DFT results

Calculations on the reaction Ru(C6H6)* → Ru(cyclo[CCHCHCHCHCH])* + H* on Ru(0001) with RPBE//rev-vdW-DF2 yield an activation barrier relative to the adsorbed reactant of 1.44 eV.